Calculated properties

Formula; Functional; Remark; Workfunction of the detached gate metal [eV]; Unrelaxed work of adhesion [J/m^2]
crystalline HfZrC₂/a-Al₂O₃ interface, with 2 interfacial O atoms per nm²; r²SCAN; a learned potential made the glass; 4.517; 3.476